Simulation summary

formula & case & method & remark & initial-state O 1s binding-energy shift (relative to its element's mean in the defect-free film) [eV] & initial-state O 1s binding-energy shift (relative to the same atom without the defect) [eV] \\
\hline
glassy InGaZnO₄ & O atom (bonded to 1 In and 3 Zn; 3.57 Å from the defect) at interstitial H (charge -1; as a hydroxyl; nearest metals Zn at 2.4 Å, Zn at 2.5 Å, Zn at 2.6 Å, In at 2.6 Å and Ga at 2.8 Å) & r²SCAN & not checked against measurements; a learned potential made the glass; it may ionize in a larger cell; metals trap two of the electrons, and in HSE06 such forms are almost never as stable as charge +1; without the cell's charged background, about 0.2 eV higher per unit of positive charge; with the core hole its sign may differ & -0.03 & 0.09 \\
amorphous oxide of In and Zn in the atomic ratio 1:5 & O atom (bonded to 4 Zn; 2.93 Å from the defect) at an O vacancy (charge 0; the missing O was bonded to 3 In and 2 Zn; nearest metals In at 1.5 Å, Zn at 2.2 Å, Zn at 2.3 Å, In at 2.6 Å and In at 2.6 Å) & r²SCAN & not checked against measurements; a learned potential made the glass; with the core hole its sign may differ & -0.39 & 0.12 \\
amorphous mixed oxide of indium, gallium and zinc in the atomic proportions 1:1:4 & O atom (bonded to 2 In and 1 Zn; 2.79 Å from the defect) at interstitial H (charge -1; as a hydroxyl; nearest metals Zn at 2.5 Å, Zn at 2.6 Å, In at 2.7 Å, In at 2.8 Å and Zn at 2.9 Å) & r²SCAN & not checked against measurements; a learned potential made the glass; it may ionize in a larger cell; metals trap two of the electrons, and in HSE06 such forms are almost never as stable as charge +1; without the cell's charged background, about 0.2 eV higher per unit of positive charge; with the core hole its sign may differ & -0.50 & -0.08 \\